Computed values

| formula | system | theory | remark | equilibrium charge state at EF = E_VBM of monolayer WS2 [e] | charge state with the lowest formation energy for EF at the CBM of ML WS2 [e] |
|---|---|---|---|---|---|
| V_S + N near the interface of amorphous HfO2 on single-layer WS2 | interface 1, 1.5 Å deep in the monolayer WS2 | HISS | one site in one model; shallow levels aren't counted | 0.00 | -1 |